Simulation summary

orthorhombic Cd6Se4TeS [No. 21] | PBEsol (remark: doubtful: it relaxed to a cell whose proportions differ from the given one's by over 8%) | volume 28.5 A^3/atom
monoclinic WSi2O6 [No. 15] | HSE06 | calculated width of the largest electronic gap close to EF 2.082 eV | calculated HOMO-LUMO gap 1.233 eV
K2AlF6, (10-10)-cut slab, film thickness ~10 Å, plane indexed on the ordered lattice | WC | N(E) within ~0.2 eV of EF 1.494 states/eV per atom
cubic PtCu2Al [No. 216], (110) facet, t_film = 8.4 Å | HSE12s (remark: doubtful: it includes the strain energy of another functional's geometry) | specific surface energy 1.42 J m⁻²
orthorhombic ScMoB2 [No. 38], neutral antisite scandium on the molybdenum sublattice (Sc_Mo), 28 atoms per supercell | PBEsol | N(E) within ~0.4 eV of EF 0.425 states/eV per atom
rhombohedral AgGaTe2 [No. 160] | HSE06 | calculated Eg 0.00 eV [experiment: AgGaTe2 (chalcopyrite, I-42d): band gap = 1.32 eV (direct)]
rhombohedral RbScTe2 [No. 166], (11-20) facet, t_film = 8.5 Å | r2SCAN+D3(BJ)-ATM | specific surface energy 0.45 J m⁻²
Zn2SnSiAs4 [I-4] | r2SCAN | unit-cell edge length a 5.740 Å | c 11.34 Å
HfTe [P-6m2] | rev-vdW-DF2 | N(E) within ~0.4 eV of EF 0.201 states/eV per atom
Mg3Cu8Zn [Cm], Li substituting for Cu (site 3 of 4), 1 in 24 | PET-OMat-S (machine-learned potential) | substitutional energy 0.05 eV
tetragonal Co3Pd [No. 123], iridium on the palladium site (Ir_Pd), 1-in-8 replacement | r2SCAN | N(E) within ~0.4 eV of EF 0.817 states/eV per atom | spin polarisation near the Fermi level -63.08 % | total spin moment per cell 48.12 μB | largest on-site spin moment 2.016 μB
tetragonal Ta2V2GeSi [No. 99], aluminum on the germanium site (Al_Ge), 1-in-4 replacement | r2SCAN | substitutional energy 0.62 eV